compound; space group; system; functional; volume [A^3/atom]
Rh-Cu-Al compound RhCu2Al4; Cmmm, no. 65; (001) plane strained biaxially by +2%; PBEsol; 14.6
Mn-Ir-Al compound MnIr2Al4; R-3m, no. 166; -; r2SCAN; 14.9